First-principles data

## ZrTiP2Cl2 [Pmm2], freestanding sheet, 1 layer
PBE+D3(BJ) results
average nearest-neighbor distance: 2.499 angstrom
thickness t measured between outermost atomic centres: 5.404 angstrom
unit cell dimension a: 3.541 angstrom
unit cell dimension b: 5.012 angstrom

## TiPtSe3Te, Te-site As in a sheet, 25% As
DFT-PBEsol results
thickness t measured between outermost atomic centres: 3.494 angstrom
avg. dopant–NN distance (3 neighbors): 2.630 angstrom
relative change in area per atom: -1.662 %